DFT results

r2SCAN run on Zr3Bi in P63/mmc finished: length of lattice vector a = 6.347 Å, c-axis lattice parameter = 5.271 Å, ρ = 8.717 g/cm^3, average nearest-neighbor distance = 3.134 Å
r2SCAN run on K3TaO8 in I-42m, +1.5% biaxial strain in the (001) plane finished: length of lattice vector a = 6.907 Å, c-axis lattice parameter = 7.704 Å, ρ = 3.851 g/cm^3, average nearest-neighbor distance = 1.843 Å, shortest K nearest-neighbour distance = 2.711 Å, maximum distance from K to its first-shell neighbors = 2.836 Å [lab value: unstrained K3TaO8 (K3CrO8 type, I-42m): a = 6.79, c = 7.9 Å]
PBE run on Pr₄Ni₇Si₆ in Im-3m, #229 finished: length of lattice vector a = 8.329 Å
r2SCAN run on Hf₂TaNbC₄ in C2/m, #12 finished: length of lattice vector a = 10.69 Å, unit cell dimension b = 3.210 Å, c-axis lattice parameter = 5.565 Å, ρ = 11.99 g/cm^3, average nearest-neighbor distance = 2.257 Å, interaxial angle β in the conventional cell = 100.0 degrees
PBE run on YV₂Fe₄Si₆ in Cmcm, #63 finished: length of lattice vector a = 8.025 Å, unit cell dimension b = 17.25 Å, c-axis lattice parameter = 5.022 Å
LDA run on Nb2W2Mo in I4/mmm, +3% biaxial strain in the (001) plane finished: length of lattice vector a = 3.264 Å, c-axis lattice parameter = 15.59 Å, ρ = 12.98 g/cm^3, average nearest-neighbor distance = 2.766 Å, shortest Mo nearest-neighbour distance = 2.779 Å, maximum distance from Mo to its first-shell neighbors = 2.779 Å
PBEsol run on Hf₃ZrO₈ in Pmm2, #25, ε_biax = +1.5% in the (010) plane finished: length of lattice vector a = 3.625 Å, unit cell dimension b = 7.058 Å, c-axis lattice parameter = 5.246 Å, ρ = 9.335 g/cm^3, average nearest-neighbor distance = 2.057 Å, shortest Zr nearest-neighbour distance = 2.053 Å
PBE run on Cd₂ZnSSe₂ in I-4m2, #119 finished: length of lattice vector a = 4.195 Å, c-axis lattice parameter = 17.97 Å, ρ = 5.045 g/cm^3, average nearest-neighbor distance = 2.536 Å
PBE run on IrCo5 in Amm2 finished: length of lattice vector a = 4.097 Å, unit cell dimension b = 2.577 Å, c-axis lattice parameter = 13.16 Å, ρ = 11.64 g/cm^3, average nearest-neighbor distance = 2.488 Å, shortest Ir nearest-neighbour distance = 2.535 Å
r2SCAN+D3(BJ) run on beta-P₄S₅ finished: length of lattice vector a = 6.360 Å, unit cell dimension b = 10.85 Å, c-axis lattice parameter = 6.597 Å, ρ = 2.305 g/cm^3, average nearest-neighbor distance = 2.107 Å, interaxial angle β in the conventional cell = 115.9 degrees [lab value: density = 2.26 g/cm³ (β, single crystal, X-ray density, X-ray diffraction)]
PBE run on cubic double perovskite Sr₂ZnMoO₆, pressure: 4.5 GPa finished: length of lattice vector a = 7.935 Å, ρ = 5.750 g/cm^3, average nearest-neighbor distance = 2.105 Å
PBEsol run on CuInSn₂O₆ in Pmm2, #25, uniaxial strain ∥ [001]: +2.4% finished: length of lattice vector a = 3.414 Å, unit cell dimension b = 7.895 Å, c-axis lattice parameter = 5.226 Å, ρ = 6.033 g/cm^3, average nearest-neighbor distance = 2.006 Å, shortest Sn nearest-neighbour distance = 1.962 Å
PBEsol run on MgZn₂O₃ in P3m1, #156, ε_biax = +2.4% in the (0001) plane finished: length of lattice vector a = 3.333 Å, c-axis lattice parameter = 15.07 Å, ρ = 4.653 g/cm^3, average nearest-neighbor distance = 1.991 Å, shortest O nearest-neighbour distance = 1.981 Å, maximum distance from O to its first-shell neighbors = 2.008 Å
PBE run on Lu₂CrMn₃ in Cmcm, #63 finished: length of lattice vector a = 5.308 Å, unit cell dimension b = 9.011 Å, c-axis lattice parameter = 8.102 Å
PBEsol run on Pb₂Sn₄S₃Se₃ in P2/m, #10 finished: length of lattice vector a = 7.237 Å, unit cell dimension b = 4.176 Å, c-axis lattice parameter = 10.22 Å, ρ = 6.574 g/cm^3, average nearest-neighbor distance = 2.938 Å, interaxial angle β in the conventional cell = 90.04 degrees
PBEsol run on ZrPtSi2 in Pmc21, -2% uniaxial strain along [010] finished: length of lattice vector a = 3.087 Å, unit cell dimension b = 6.781 Å, c-axis lattice parameter = 6.184 Å, ρ = 8.785 g/cm^3, average nearest-neighbor distance = 2.545 Å, shortest Si nearest-neighbour distance = 2.461 Å
PBE run on TaNbV₂O₁₀ in Amm2, #38 finished: length of lattice vector a = 6.964 Å, unit cell dimension b = 6.990 Å, c-axis lattice parameter = 9.132 Å, ρ = 4.002 g/cm^3, average nearest-neighbor distance = 1.778 Å, shortest O nearest-neighbour distance = 1.710 Å
PBEsol run on MgZnO₂ in P4/mmm, #123, uniaxial strain ∥ [110]: -3% finished: length of lattice vector a = 2.975 Å, c-axis lattice parameter = 4.279 Å, ρ = 5.338 g/cm^3, average nearest-neighbor distance = 2.060 Å, shortest Zn nearest-neighbour distance = 2.060 Å, maximum distance from Zn to its first-shell neighbors = 2.147 Å
PBEsol run on GePtF₆ in R-3m, #166 (remark: doubtful) finished: length of lattice vector a = 8.684 Å, average distance from the Ge site to its 12 nearest neighbors = 2.840 Å
r2SCAN run on HfTi₃O₈ in Pmmm, #47, uniaxial strain ∥ [010]: +1.6% finished: length of lattice vector a = 3.016 Å, unit cell dimension b = 6.678 Å, c-axis lattice parameter = 6.604 Å, ρ = 5.618 g/cm^3, average nearest-neighbor distance = 1.977 Å, shortest Ti nearest-neighbour distance = 1.950 Å
PBEsol run on WMoSi₄ in C2/m, #12, ε_biax = +2% in the (001) plane finished: length of lattice vector a = 8.614 Å, unit cell dimension b = 3.259 Å, c-axis lattice parameter = 6.358 Å, ρ = 7.914 g/cm^3, average nearest-neighbor distance = 2.611 Å, shortest W nearest-neighbour distance = 2.613 Å
PBEsol run on Cs₆CoZnCl₁₀ in I-42m, #121, uniaxial strain ∥ [110]: -0.8% finished: length of lattice vector a = 9.089 Å, c-axis lattice parameter = 14.35 Å, ρ = 3.577 g/cm^3, average nearest-neighbor distance = 2.768 Å, shortest Cl nearest-neighbour distance = 2.220 Å, maximum distance from Cl to its first-shell neighbors = 3.587 Å
PBEsol run on Hf₃ZrN₂ in Amm2, #38, uniaxial strain ∥ [001]: -1.2% finished: length of lattice vector a = 3.243 Å, unit cell dimension b = 7.495 Å, c-axis lattice parameter = 7.454 Å, ρ = 12.00 g/cm^3, average nearest-neighbor distance = 2.204 Å, shortest Hf nearest-neighbour distance = 2.188 Å
PBEsol run on SrPtSb in P-6m2, #187, ε_biax = +1.5% in the (0001) plane finished: length of lattice vector a = 4.578 Å, c-axis lattice parameter = 4.350 Å, ρ = 8.506 g/cm^3, average nearest-neighbor distance = 2.903 Å, shortest Pt nearest-neighbour distance = 2.643 Å, maximum distance from Pt to its first-shell neighbors = 2.643 Å [lab value: unstrained SrPtSb (ordered AlB2 type, P-6m2): a = 4.504, c = 4.507 Å]
PBEsol run on In₂SeS, two-dimensional (2D) nanosheet, +2% in-plane uniaxial strain perpendicular to the shortest lattice vector finished: length of lattice vector a = 3.899 Å, unit cell dimension b = 6.918 Å, average nearest-neighbor distance = 2.558 Å, thickness d from the bottommost to the topmost atom = 5.385 Å, shortest Se nearest-neighbour distance = 2.633 Å, maximum distance from Se to its first-shell neighbors = 2.649 Å
LDA run on Ge₅Si₃ in R3m, #160, ε_biax = +3% in the (0001) plane finished: length of lattice vector a = 4.035 Å, c-axis lattice parameter = 75.79 Å, ρ = 4.172 g/cm^3, average nearest-neighbor distance = 2.402 Å, shortest Si nearest-neighbour distance = 2.351 Å, maximum distance from Si to its first-shell neighbors = 2.443 Å
PBE run on CdHgSeTe in Pmm2 finished: length of lattice vector a = 4.559 Å, unit cell dimension b = 4.564 Å, c-axis lattice parameter = 6.419 Å, ρ = 6.462 g/cm^3, average nearest-neighbor distance = 2.756 Å
PBEsol run on Fe₂Pd in P-6m2, #187 finished: length of lattice vector a = 2.632 Å
PBE run on Pd₂In in P6₃/mmc, #194, pressure: 6 GPa finished: length of lattice vector a = 4.529 Å, c-axis lattice parameter = 5.580 Å, ρ = 10.98 g/cm^3, average nearest-neighbor distance = 2.673 Å, average distance from the In site to its 11 nearest neighbors = 2.837 Å
PBE+D3(BJ) run on TiSn₃S₈ in Pm, #6 finished: length of lattice vector a = 6.301 Å, unit cell dimension b = 3.594 Å, c-axis lattice parameter = 11.48 Å, ρ = 4.219 g/cm^3, average nearest-neighbor distance = 2.519 Å, interaxial angle β in the conventional cell = 90.55 degrees
PBEsol run on WSeTe, two-dimensional (2D) nanosheet, +1% in-plane uniaxial strain perpendicular to the shortest lattice vector finished: length of lattice vector a = 3.371 Å, unit cell dimension b = 5.882 Å, average nearest-neighbor distance = 2.589 Å, thickness d from the bottommost to the topmost atom = 3.752 Å, shortest W nearest-neighbour distance = 2.529 Å, maximum distance from W to its first-shell neighbors = 2.711 Å
PBEsol run on NaBaCeSbO₆ in F-43m, #216, uniaxial strain ∥ [111]: -1.5% finished: length of lattice vector a = 8.380 Å, ρ = 5.850 g/cm^3, average transverse strain = 0.561 %